Task: estimate the rMS-RPBEl result for Mo12Co3Ir [Fm-3].
Answer: total magnetic moment per atom 0.37 Bohr magnetons per atom

Q: What does SOGGA give for VTiTaO6 [P42nm]?
A: The total magnetic moment per atom is 0.22 Bohr magnetons per atom.

Task: estimate the BEEF-vdW result for Co3Pt [I4/mmm] (uniaxial strain ∥ [001]: -4.5%).
Answer: total magnetic moment per atom 1.38 Bohr magnetons per atom

Q: What does AM05 give for MgMn2Hg2Te5 [Cm] (spins alternating (010) planes)?
A: The total magnetic moment per atom is 0.00 Bohr magnetons per atom.

Task: estimate the WC result for RbFeF6 [R-3m] (spins parallel).
Answer: total magnetic moment per atom 0.38 Bohr magnetons per atom

Task: estimate the SOGGA result for LaCoO3 [Imma].
Answer: total magnetic moment per atom 0.23 Bohr magnetons per atom
In the lab, LaCoO3 (perovskite, pseudocubic) shows a saturation moment per atom of 0.7 μB (10 K, per Co, at 25 kOe in plane; epitaxial film, tensile-strained on SrTiO3/Si(100), SQUID magnetometry).

Task: estimate the r2SCAN result for Ru2Cu7Al3 [I-4m2] ((001) plane strained biaxially by +1%).
Answer: total magnetic moment per atom 0.09 Bohr magnetons per atom

Task: estimate the r2SCAN result for HfTi2Cr2N5 [R3m] (-3.6% biaxial strain in the (10-10) plane).
Answer: total magnetic moment per atom 0.45 Bohr magnetons per atom

Task: estimate the HISS result for Li4FeAs2 [Immm].
Answer: total magnetic moment per atom 0.52 Bohr magnetons per atom

Task: estimate the HISS result for Fe4ZnGa3 [R-3m] (remark: doubtful: the run may have ended in a false, metastable or unconverged electronic or spin state).
Answer: total magnetic moment per atom 1.27 Bohr magnetons per atom

Task: estimate the r2SCAN result for MnPtFe4 [Cmmm].
Answer: total magnetic moment per atom 2.55 Bohr magnetons per atom

Q: What does r2SCAN give for PbVO3 [P21/m]?
A: The total magnetic moment per atom is 0.20 Bohr magnetons per atom.

Q: What does PBEsol give for TiFe3Cd2 [P4/mmm] (at the lattice parameters of TiFe3Al2)?
A: The total magnetic moment per atom is 0.65 Bohr magnetons per atom.

Task: estimate the r2SCAN result for Sc2Co3Fe [P63/mmc].
Answer: total magnetic moment per atom 0.95 Bohr magnetons per atom

Task: estimate the PBEsol result for Zr2VCr2N5 [R3m] (on the lattice of Ti2VCr2N5).
Answer: total magnetic moment per atom 0.38 Bohr magnetons per atom

Q: What does HSE06 give for Sr2SnRuO6 [C2/m]?
A: The total magnetic moment per atom is 0.20 Bohr magnetons per atom.

Q: What does MS2 give for CoAl [R-3m]?
A: The total magnetic moment per atom is 0.65 Bohr magnetons per atom.

Task: estimate the PBEsol result for dhcp Co (FM state).
Answer: total magnetic moment per atom 1.59 Bohr magnetons per atom
In the lab, Co (hexagonal) shows a saturation moment per atom of 1.715 μB (saturation moment at 0 K).

Task: estimate the OFR2 result for FePd8 [I4/mmm].
Answer: total magnetic moment per atom 0.66 Bohr magnetons per atom

Task: estimate the r2SCAN result for MnPt3Ni4 [P4/mmm] ((001) plane strained biaxially by -0.5%) (remark: not the ground state).
Answer: total magnetic moment per atom 1.03 Bohr magnetons per atom

Q: What does r2SCAN-L give for CoPd5 [Cmmm] (parallel spin alignment)?
A: The total magnetic moment per atom is 0.62 Bohr magnetons per atom.

Task: estimate the PBEsol result for IrMn7 [Fm-3m] (uniaxial strain ∥ [001]: +0.5%) (remark: doubtful).
Answer: total magnetic moment per atom 0.00 Bohr magnetons per atom

Task: estimate the HSEsol result for Bi2RuAlO6 [R-3] (+0.5% biaxial strain in the (0001) plane).
Answer: total magnetic moment per atom 0.10 Bohr magnetons per atom

Task: estimate the HSE12s result for FeInO4 [I41md].
Answer: total magnetic moment per atom 0.00 Bohr magnetons per atom